When monoclinic (VO)2F4·3H2O (C2/c) is calculated with r²SCAN+U+rVV10 shifted to the HSE06 gap, the refractive index at long wavelengths is 1.64, the electronic permittivity is 2.70, the refractive index at 589 nm is 1.66, the birefringence at long wavelengths is 0.221, the birefringence at 589 nm is 0.237 and the Abbe number is 46.
When monoclinic C8H9NS (P2_1/c) is calculated with r²SCAN+rVV10, the quadrupole coupling size (S) is 30.4 MHz and the highest NQR line (S) is 17.4 MHz.
We ran r2SCAN on tetragonal lutetium molybdenum oxide Lu2Mo3O12 (P-42_1m) and found that its hole mass (in the ab plane) is 36 m_e.
We ran r2SCAN on orthorhombic scandium silicide ScSi3 (Cmcm) and found that its width of hyperbolic range is 0.00 eV and its mean interband ε2 from 800 to 2500 nm is 31.
When tetragonal manganese titanium nitride MnTiN2 (I4_1/amd) is calculated with r2SCAN, the shear modulus is 141 GPa, the Young's modulus is 347 GPa, the Poisson ratio is 0.24, the density is 5.68 g/cm³, the hydrostatic bulk modulus is 210 GPa and the universal anisotropy index is 0.46.
When tetragonal Ba-Ga-Sn compound BaGa3Sn (I4mm) is calculated with r2SCAN, the interband ε2 (3 eV) is 18 and the interband ε2 (5 eV) is 5.1.
When Fe6ZnInN2 (R-3m) is calculated with r2SCAN, the bulk modulus is 159 GPa.
We ran r2SCAN on gamma′-Co4N and found that its reflectance (450 nm) is 42 %, its reflectance (550 nm) is 50 %, its reflectance (633 nm) is 57 % and its reflectance (650 nm) is 56 %.
When orthorhombic Zr-V-Mo compound ZrV2Mo (Immm) is calculated with r2SCAN, the interband ε2 (3 eV) is 21 and the interband ε2 (5 eV) is 11.
When tetragonal Y-Hf-Ti-Ir compound YHfTiIr2 (I-4m2) is calculated with r2SCAN, the resistivity times mean free path along worst axis is 16.7 ×10⁻¹⁶ Ω m².
When MAB phase AlMo2B2 (Cmmm) is calculated with r2SCAN, the mean Bader charge (Mo) is 0.11 e, the mean Bader charge (Al) is 1.71 e and the mean Bader charge (B) is -0.97 e.
When monoclinic indium tin iodide In2SnI8 (C2/m) is calculated with r²SCAN+rVV10, the volume is 43.4 Å³ per atom.